First-principles data

At the r²SCAN+D4 level, Ag3 Al4 Cu1 O8 (R-3m) shows a static dielectric constant of 9.9. At the r²SCAN level, a neutral Ni interstitial in CaNiCu4 (P-6m2) (36-atom cell) shows a largest shift of a host atom of 0.878 Å. According to r²SCAN, As3 In5 N1 Sb1 (Cm) has a formation energy of -0.20 eV/atom. According to SevenNet-0 (machine-learned potential), Na_Pd in CsCl-type PdAl (1 in 16) has a substitution energy of 2.29 eV. At the GGA-PBEsol level, In4 Pd5 Zr1 (110) (P4/mmm) (9.4 Å film) shows a surface energy of 0.99 J/m2. According to optB86b-vdW, Zn_Al⁰ in Al3 Zn4 (P6_3/m) (28-atom cell, Al-rich) (remark: doubtful: it includes the strain energy of another functional's geometry) has a formation energy of -0.18 eV. At the r²SCAN level, fluorite neptunium(IV) oxide (110) (3.8 Å film) shows a magnetic moment of 1.00 μB/atom. At the LDA level, V_Ta⁰ (site 1 of 2) in Mo1 Se8 Ta2 W1 (P1) (24-atom cell, from the pure elements) (remark: doubtful: it includes the strain energy of another functional's geometry) shows a formation energy of 4.84 eV. At the r²SCAN level, RbTlCdSe2 (C2/m) shows a computed widest gap near the Fermi level of 1.679 eV and a computed gap between filled and empty levels of 1.679 eV. At the HSE level, V_Ti⁰ (site 2 of 3) in Si8 Ta2 Ti3 Zr3 (Pm) (32-atom cell, from the pure elements) (remark: doubtful: it includes the strain energy of another functional's geometry) shows a formation energy of 2.90 eV. At the r²SCAN+SOC level, As1 Fr1 Zn1 (P-6m2) (remark: doubtful: it includes the strain energy of another functional's geometry) shows a formation energy of -0.52 eV/atom. According to HSE06+D3(BJ), Mo2 Nb1 Se6 Te2 V1 (Imm2) has a largest spin moment on one atom of 1.636 μB. At the r²SCAN level, VPtGa (Cmcm) shows a lattice constant a of 4.342 Å, a lattice constant b of 7.593 Å and a lattice constant c of 5.378 Å. At the HISS+SOC level, the (110) surface of InGa2Sb3 (Cmc21) (13.0 Å film) shows a computed smallest direct gap of 1.373 eV. According to LDA, Cs1 H1 Se1 (11-20) (R3m) (8.4 Å film) has an ionization potential of 4.31 eV. According to r²SCAN, V_Si⁰ in Ga1 Pt4 Si1 (P4/mmm) (24-atom cell) has a density of states within about 0.4 eV of the Fermi level of 0.318 states/eV per atom. At the MACE-MPA-0 (machine-learned potential) level, Al1 C1 Mo2 (11-20) (R3m) (7.5 Å film) shows a surface energy of 2.50 J/m2. According to r²SCAN, Mg_Ga in Al2 Ga1 In1 O6 (R3m) (1 in 4) has a net spin moment of the cell of 0.997 μB and a largest spin moment on one atom of 0.471 μB. At the GGA-PBEsol level, Pb_Al in Al2 Fe1 Ru1 (Fm-3m) (1 in 16) shows a density of states within about 0.4 eV of the Fermi level of 0.997 states/eV per atom, a spin polarisation near the Fermi level of -53.90 % and a largest spin moment on one atom of 1.356 μB. At the HSE level, TbPtP (P-6m2) shows a magnetic moment of 2.06 μB/atom. According to MACE-MPA-0 (machine-learned potential), the (100) surface of Mg2ZnO3 (Cmc21) (9.8 Å film) has a surface energy of 1.35 J/m2. According to GGA-PBEsol, Hf2 Mg1 Ni2 (100) (P4/mbm) (14.4 Å film) has a work function of 3.89 eV. At the HSE12 level, As1 La1 Pd1 Rh1 Sb1 (100) (P4/nmm) (17.9 Å film) shows a density of states within about 0.2 eV of the Fermi level of 0.362 states/eV per atom. At the HSE level, Pd_Pt (6-fold site) in Pt5 Pu1 (F-43m) (1 in 20) (remark: not the ground state) shows a density of states within about 0.4 eV of the Fermi level of 0.615 states/eV per atom, a spin polarisation near the Fermi level of 13.02 %, a net spin moment of the cell of 16.7 μB and a largest spin moment on one atom of 4.704 μB.